## otherwise H-covered Si(001)-2×1, band of the bend of SiH bonded to Cl and two Si (the higher in wavenumber of 2 such; one mode per cell) at the reacting site before the step Cl* + H* → HCl(g) (with one atom from each of two neighbouring top atoms that aren't dimerised (SiH-Cl and SiH-H); each site atom also has an outer H), 2.4 nm² cell
DFT-PBEsol results
harmonic wavenumber: 715 cm-1

## α-quartz SiO2 in P3221, no. 154, Sn–H complex (Sn_Si–H_i), charge +1, C1 symmetry, local vibrational mode: the 2nd highest of 2, a bend or wag of H across its bond to O
HSE06 at r2SCAN's lattice results
remark: may lie within the host's longitudinal optical band
harmonic wavenumber: 1268 cm-1